Calculated properties

Compound; Symmetry; System; Functional; Remark; Result
Co5Al; P-62m, no. 189; (10-10) facet, film thickness 11.2 Å; PBEsol; -; work function φ 4.63 eV
Sr3Sn2O7; Cmcm, no. 63; Rb_Sr defect (5-fold site), 1 in every 6 substituted; HSE06; -; "theoretical largest E_g near the Fermi energy 3.445 eV; theoretical energy separation between the highest filled and lowest empty states 0.000 eV; total spin magnetic moment of the cell 1 Bohr magnetons; maximum spin magnetic moment on a single atom 0.187 Bohr magnetons"
Ba2V3O9; P2_1, no. 4; -; r2SCAN0; -; "theoretical energy separation between the highest filled and lowest empty states 4.106 eV; maximum spin magnetic moment on a single atom 1.031 Bohr magnetons"
Ag2Sn3Se8; C2/m, no. 12; (110) facet, film thickness 13.0 Å; PBEsol; -; theoretical E_g 0.48 eV
MgAl2Se2S2; C2, no. 5; -; PBEsol; -; total (electronic + ionic) dielectric constant 7.8
Cu2Ge3O8; C2/m, no. 12; -; MACE-MPA-0 (machine-learned potential); not the ground state; "Hill-averaged shear modulus G_H 56.02 GPa; isotropic Young's modulus in the Voigt–Reuss–Hill (VRH) scheme 146.8 GPa; ν_VRH 0.311; polycrystalline longitudinal sound velocity 6.033 km/s; polycrystalline shear wave velocity 3.162 km/s; elastic Debye temperature θ_D 476.6 K"
Ta3CSe3; R-3, no. 148; 2D sheet, 1L nanosheet; HSE06+D3(BJ); doubtful; EA 4.62 eV
TeAs2; P-3m1, no. 164; V_Te^0 defect (3-fold site), supercell size: 63 atoms, chemical potential limit: Te-rich; rVV10; doubtful; formation enthalpy 1.44 eV